The reaction Si-H + HBr → Si-Br + H2 of one molecule with one Si-H bond in hydrogenated amorphous silicon carbide (a-SiC:H, 42 at.% H, Si40C44H60 cell) (at one 1.48 Å bond picked as typical, with the attacked Si bonded to 1 H, 1 C and 2 Si, and the leaving H to 1 Si) was studied in r2SCAN on r2SCAN+rVV10 geometries (remark: not checked against measurements; the glass is a bond-switching model; other bonds change too; the molecule is no longer intact at the start; includes a lasting rearrangement of the glass), where its energy of the molecular precursor state relative to the gas-phase molecule plus the empty glass equals 0.14 eV.